Calculated properties

With r²SCAN, we obtain for RhPt5 [P-3m1, No. 164] a net magnetic moment μ of 0.00 μ_B/atom.

Calculations on ReAs [P213, No. 198] with r²SCAN yield a net magnetic moment μ of 0.00 μ_B/atom.

With r2SCAN+rVV10, we obtain for CsCuMoTe4 [I-4] a net magnetic moment μ of 0.00 μ_B/atom.

With PBEsol, we obtain for Ba10Sr6La4Cu5O10N10 [Immm, No. 71] a net magnetic moment μ of 0.00 μ_B/atom.

With r²SCAN, we obtain for ordered PtSn0.75Ge0.25 [P63/mmc, No. 194] a net magnetic moment μ of 0.00 μ_B/atom.

With r²SCAN, we obtain for Sr21Gd2O24 [P2/m, No. 10] (remark: the magnetic order is undecided) a net magnetic moment μ of 0.30 μ_B/atom.

With r²SCAN, we obtain for La5Si2IF [C2/c] a net magnetic moment μ of 0.00 μ_B/atom.

With r²SCAN, we obtain for Ti3Si2B2 [P-6m2] a net magnetic moment μ of 0.00 μ_B/atom.

Calculations on Cs4Rb6K4Si4Te3F24 [R-3m] with r²SCAN yield a net magnetic moment μ of 0.00 μ_B/atom.

Calculations on KV15F48 [P-1, No. 2] with r2SCAN+U (remark: the magnetic order is undecided) yield a net magnetic moment μ of 0.44 μ_B/atom.

Calculations on ScTiN [P4/nmm, No. 129] with revTPSS yield a net magnetic moment μ of 0.00 μ_B/atom.

Calculations on cubic TiP2O7 [Pa-3, No. 205] with r2SCAN+U yield a net magnetic moment μ of 0.00 μ_B/atom.

Calculations on CdIn2Te4 [P-42m, No. 111] with r2SCAN+rVV10 yield a net magnetic moment μ of 0.00 μ_B/atom.

Calculations on NbTe4 [P4/ncc] with r2SCAN+rVV10 yield a net magnetic moment μ of 0.00 μ_B/atom.

Calculations on YHfTaO6 [P212121, No. 19] with HSE06 yield a net magnetic moment μ of 0.00 μ_B/atom.

Calculations on NbMoN3 [Cmcm, No. 63] with PBEsol yield a net magnetic moment μ of 0.00 μ_B/atom.

With r²SCAN, we obtain for Ti7In2Ga2B8 [Pmn21, No. 31] a net magnetic moment μ of 0.00 μ_B/atom.

Calculations on Ca3Si2B15 [Cmmm, No. 65] with r²SCAN yield a net magnetic moment μ of 0.00 μ_B/atom.

With r2SCAN+rVV10, we obtain for AgBe6Au11O24 [P-1, No. 2] a net magnetic moment μ of 0.00 μ_B/atom.

With PBEsol, we obtain for YPtSn [F-43m] a net magnetic moment μ of 0.00 μ_B/atom.

Calculations on YSb4Te2 [R-3m] with r2SCAN+D4 yield a net magnetic moment μ of 0.00 μ_B/atom.

With r2SCAN+rVV10, we obtain for EuIn31As31S [R3m, No. 160] (remark: the magnetic order is undecided) a net magnetic moment μ of 0.11 μ_B/atom.

Calculations on Ca6La6AuGa17O6S36 [P1, No. 1] with HSE06 yield a net magnetic moment μ of 0.00 μ_B/atom.

Calculations on Mg2RhGe [P63/mmc, No. 194] with LDA yield a net magnetic moment μ of 0.00 μ_B/atom.